crystal & space group & system & method & remark & result \\
\hline
lone tungsten atom on a free-standing one-layer 1H-WSe$_{2}$ membrane with a top-side Se vacancy dimer & - & - & r2SCAN+rVV10 & this method missed its lab check & E$_{ads}$ at the most favorable site, referenced to the isolated atom, positive for binding 5.68 eV; saddle-point energy for passing through, measured from the free-atom limit -3.99 eV; ΔE at the most stable site vs. bulk W 2.68 eV; transition-state energy for passing through the sheet, relative to bulk W 4.37 eV; relative energy of the deepest site (zero: adatom on pristine sheet) -4.50 eV; transition-state energy for passing through the sheet, relative to an adatom on the pristine sheet -2.81 eV \\
lone cobalt atom on a free-standing one-layer 1T-HfS$_{2}$ membrane with two S vacancies, one in each face and as near each other as possible & - & - & r2SCAN+rVV10 & this method missed its lab check; may not be converged & E$_{ads}$ at the most favorable site, referenced to the isolated atom, positive for binding 4.85 eV; saddle-point energy for passing through, measured from the free-atom limit -3.14 eV; ΔE at the most stable site vs. bulk Co 0.05 eV; transition-state energy for passing through the sheet, relative to bulk Co 1.75 eV; relative energy of the deepest site (zero: adatom on pristine sheet) -1.31 eV; transition-state energy for passing through the sheet, relative to an adatom on the pristine sheet 0.40 eV \\
single Pd atom on a freestanding hexagonal-phase SiO$_{2}$ bilayer, pristine & - & - & HSE06+rVV10 on r2SCAN+rVV10 geometries & the same calculation in r2SCAN+rVV10 missed its lab check & E$_{ads}$ at the most favorable site, referenced to the isolated atom, positive for binding 0.87 eV \\
one Mg adatom on free-standing monolayer h-BN with a four-atom hole (one N and its three neighbours) whose 6 rim atoms are replaced by O & - & - & r2SCAN+rVV10 & this method missed its lab check & E$_{ads}$ at the most favorable site, referenced to the isolated atom, positive for binding 0.21 eV; ΔE at the most stable site vs. bulk Mg 1.60 eV; relative energy of the deepest site (zero: adatom on pristine sheet) -0.07 eV \\
single Ag atom on free-standing monolayer 1H-MoS$_{2}$ with one S of the top layer substituted by O & - & - & rev-vdW-DF2 on r2SCAN+rVV10 geometries & the same calculation in r2SCAN+rVV10 missed its lab check & E$_{ads}$ at the most favorable site, referenced to the isolated atom, positive for binding 0.73 eV; saddle-point energy for passing through, measured from the free-atom limit 5.44 eV; relative energy of the deepest site (zero: adatom on pristine sheet) -0.02 eV; transition-state energy for passing through the sheet, relative to an adatom on the pristine sheet 6.15 eV \\
copper & Fm$\bar{3}$m, cubic & substitutional W-S pair (both on Cu sites), pair at r = 5.02 Å, sites 5.05 Å apart in the undistorted lattice, 1 matrix atom neighbouring both, periodic cell of 108 sites & r2SCAN & this method missed its lab check on indium's pairs in Cu and Ag; the interaction reaches far, so further shells and periodic images may matter & E$_{bind}$ (> 0 attractive, < 0 repulsive) 0.115 eV \\
one Na atom on defect-free freestanding single-layer 1T-TiS$_{2}$ & - & - & r2SCAN+rVV10 & this method missed its lab check & E$_{ads}$ at the most favorable site, referenced to the isolated atom, positive for binding 3.06 eV; saddle-point energy for passing through, measured from the free-atom limit 1.43 eV; ΔE at the most stable site vs. bulk Na -1.93 eV; transition-state energy for passing through the sheet, relative to bulk Na 2.57 eV \\
one K atom on free-standing monolayer h-BN with a single B vacancy & - & - & rev-vdW-DF2 on r2SCAN+rVV10 geometries & the same calculation in r2SCAN+rVV10 missed its lab check & E$_{ads}$ at the most favorable site, referenced to the isolated atom, positive for binding 4.18 eV; saddle-point energy for passing through, measured from the free-atom limit 1.26 eV; relative energy of the deepest site (zero: adatom on pristine sheet) -3.96 eV; transition-state energy for passing through the sheet, relative to an adatom on the pristine sheet 1.47 eV \\
one Ta atom on free-standing monolayer 1T-HfS2 with two S vacancies, one in each face and as close as they can be & - & - & rev-vdW-DF2 on r2SCAN+rVV10 geometries & the same calculation in r2SCAN+rVV10 missed its lab check & E$_{ads}$ at the most favorable site, referenced to the isolated atom, positive for binding 6.02 eV; saddle-point energy for passing through, measured from the free-atom limit -4.47 eV; relative energy of the deepest site (zero: adatom on pristine sheet) -0.51 eV; transition-state energy for passing through the sheet, relative to an adatom on the pristine sheet 1.04 eV \\
single Au atom on a freestanding hexagonal-phase SiO$_{2}$ bilayer, pristine & - & - & r2SCAN+rVV10 & this method missed its lab check & E$_{ads}$ at the most favorable site, referenced to the isolated atom, positive for binding 0.75 eV; saddle-point energy for passing through, measured from the free-atom limit 0.16 eV; ΔE at the most stable site vs. bulk Au 3.07 eV; transition-state energy for passing through the sheet, relative to bulk Au 3.97 eV \\
one Mn atom on defect-free freestanding single-layer 1T-SnS$_{2}$ & - & - & rev-vdW-DF2 on r2SCAN+rVV10 geometries & the same calculation in r2SCAN+rVV10 missed its lab check & E$_{ads}$ at the most favorable site, referenced to the isolated atom, positive for binding 3.42 eV; saddle-point energy for passing through, measured from the free-atom limit -1.10 eV \\
one Ni atom on a substrate-free GaS single layer with an isolated S vacancy in the uppermost S plane & - & - & r2SCAN+rVV10 & this method missed its lab check & E$_{ads}$ at the most favorable site, referenced to the isolated atom, positive for binding 5.39 eV; saddle-point energy for passing through, measured from the free-atom limit -2.46 eV; ΔE at the most stable site vs. bulk Ni -0.55 eV; transition-state energy for passing through the sheet, relative to bulk Ni 2.39 eV \\
one Au atom on a free-standing 1H-MoSe$_{2}$ sheet with an isolated Mo vacancy & - & - & rev-vdW-DF2 on r2SCAN+rVV10 geometries & the same calculation in r2SCAN+rVV10 missed its lab check & E$_{ads}$ at the most favorable site, referenced to the isolated atom, positive for binding 3.69 eV; saddle-point energy for passing through, measured from the free-atom limit -3.68 eV; relative energy of the deepest site (zero: adatom on pristine sheet) -2.75 eV; transition-state energy for passing through the sheet, relative to an adatom on the pristine sheet -2.74 eV \\
one Pb atom on free-standing pristine monolayer 1T-TiS2 & - & - & rev-vdW-DF2 on r2SCAN+rVV10 geometries & the same calculation in r2SCAN+rVV10 missed its lab check & E$_{ads}$ at the most favorable site, referenced to the isolated atom, positive for binding 3.40 eV; saddle-point energy for passing through, measured from the free-atom limit 1.34 eV \\
one Li adatom on freestanding perfect 1H-MoS$_{2}$ monolayer with the in-plane lattice expanded by 2% biaxially & - & - & rev-vdW-DF2 on r2SCAN+rVV10 geometries & the same calculation in r2SCAN+rVV10 missed its lab check & E$_{ads}$ at the most favorable site, referenced to the isolated atom, positive for binding 2.03 eV \\
one Ir atom on free-standing monolayer 1H-MoS2 with one S vacancy in the upper face, at 4% biaxial tension & - & - & RPBE on r2SCAN+rVV10 geometries & the same calculation in r2SCAN+rVV10 missed its lab check & E$_{ads}$ at the most favorable site, referenced to the isolated atom, positive for binding 4.94 eV; saddle-point energy for passing through, measured from the free-atom limit -2.33 eV; relative energy of the deepest site (zero: adatom on pristine sheet) -2.23 eV; transition-state energy for passing through the sheet, relative to an adatom on the pristine sheet 0.38 eV \\
lone indium atom on a free-standing one-layer 1H-MoS$_{2}$ membrane with a top-side S vacancy dimer & - & - & r2SCAN+rVV10 & this method missed its lab check & E$_{ads}$ at the most favorable site, referenced to the isolated atom, positive for binding 2.63 eV; saddle-point energy for passing through, measured from the free-atom limit 2.19 eV; ΔE at the most stable site vs. bulk In 0.01 eV; transition-state energy for passing through the sheet, relative to bulk In 4.83 eV; relative energy of the deepest site (zero: adatom on pristine sheet) -1.23 eV; transition-state energy for passing through the sheet, relative to an adatom on the pristine sheet 3.59 eV \\
Al & Fm-3m & Cu-N pair (Cu on Al's site and interstitial N), 108-site supercell, 2.00 Å apart, sharing no host neighbours, N beside 3 Al & r2SCAN & not checked against measurements & E$_{bind}$ (> 0 attractive, < 0 repulsive) -0.576 eV \\
single Co atom on defective monolayer h-BN (free-standing, single N vacancy) & - & - & RPBE on r2SCAN+rVV10 geometries & the same calculation in r2SCAN+rVV10 missed its lab check & E$_{ads}$ at the most favorable site, referenced to the isolated atom, positive for binding 4.60 eV; saddle-point energy for passing through, measured from the free-atom limit -1.33 eV; relative energy of the deepest site (zero: adatom on pristine sheet) -4.59 eV; transition-state energy for passing through the sheet, relative to an adatom on the pristine sheet -1.33 eV \\
one Bi atom on defect-free freestanding single-layer 1T-PtS$_{2}$ & - & - & r2SCAN+rVV10 & this method missed its lab check; may not be converged & E$_{ads}$ at the most favorable site, referenced to the isolated atom, positive for binding 0.68 eV; saddle-point energy for passing through, measured from the free-atom limit 2.28 eV; ΔE at the most stable site vs. bulk Bi 1.87 eV; transition-state energy for passing through the sheet, relative to bulk Bi 4.82 eV \\
one Ta atom on defect-free freestanding single-layer 1H-WSe$_{2}$ & - & - & HSE06+rVV10 on r2SCAN+rVV10 geometries & the same calculation in r2SCAN+rVV10 missed its lab check; a lower state that displaces an atom of the sheet isn't counted & E$_{ads}$ at the most favorable site, referenced to the isolated atom, positive for binding 2.59 eV \\
Ru single atom on defective free-standing 1H-MoSe$_{2}$ monolayer with a seven-atom vacancy (1 Mo + its 6 Se neighbours) & - & - & HSE06+rVV10 on r2SCAN+rVV10 geometries & the same calculation in r2SCAN+rVV10 missed its lab check; includes a lasting relaxation of the sheet; the empty opening is metastable; a lower state that displaces an atom of the sheet isn't counted & E$_{ads}$ at the most favorable site, referenced to the isolated atom, positive for binding 5.36 eV; relative energy of the deepest site (zero: adatom on pristine sheet) -3.18 eV \\
In adatom on free-standing 1H-WSe$_{2}$ monolayer with a WSe_3 vacancy cut from the upper face, one W removed with three of its Se neighbours & - & - & RPBE on r2SCAN+rVV10 geometries & the same calculation in r2SCAN+rVV10 missed its lab check & E$_{ads}$ at the most favorable site, referenced to the isolated atom, positive for binding 1.69 eV; saddle-point energy for passing through, measured from the free-atom limit -1.08 eV; relative energy of the deepest site (zero: adatom on pristine sheet) -1.59 eV; transition-state energy for passing through the sheet, relative to an adatom on the pristine sheet -0.98 eV \\
one Ca atom on defect-free freestanding single-layer 1H-WS$_{2}$ & - & - & RPBE on r2SCAN+rVV10 geometries & the same calculation in r2SCAN+rVV10 missed its lab check & E$_{ads}$ at the most favorable site, referenced to the isolated atom, positive for binding 0.25 eV; saddle-point energy for passing through, measured from the free-atom limit 7.42 eV \\